compound; system; theory; remark; ETS relative to the gas-phase reactant [eV]
reaction Rh(acac)(cod)* → Rh(cyclo[CH2CH2CHCHCH2CHCHCH])(acac)* + H* on Rh(111) precovered with 5.7 CO per nm²; 1.57 nm² cell, acac: acetylacetonate, cod: 1,5-cyclooctadiene; RPBE//rev-vdW-DF2; any barrier to entering the layer is left out; 2.34
the reaction HCOOH* → HCO* + OH* on Mo(110) precovered with 5.3 I per nm²; 1.12 nm² cell; r²SCAN+rVV10//rev-vdW-DF2; "the same calculation in rev-vdW-DF2 missed its lab check on clean surfaces' barriers; the layer rearranges into a higher form than its reference, and a lower one may exist; any barrier to entering the layer is left out"; -0.78
the reaction Ru(cymene)(chd)* → Ru(cyclo[CH2CHCHCHCHCH])(cymene)* + H* on Ru(10-15) precovered with 5.9 O per nm²; 1.69 nm² cell, chd: 1,3-cyclohexadiene, cymene: p-cymene; optB88-vdW//rev-vdW-DF2; "the same calculation in rev-vdW-DF2 missed its lab check on clean surfaces' barriers; the barrier may be far too high, as the path may not begin at the reactant's lowest pose; the layer rearranges into a higher form than its reference, and a lower one may exist; the search may have missed a lower arrangement of the layer"; -2.60
dissociation of adsorbed Ir(CH2CHCH2)3 into adsorbed Ir(CH2CHCH2)2(CH2CCH2) and H on CO-precovered Ir(211) (7.7 CO per nm²); cell cross-section 1.82 nm^2; optB88-vdW//rev-vdW-DF2; "the same calculation in rev-vdW-DF2 missed its lab check on clean surfaces' barriers; any barrier to entering the layer is left out"; -1.56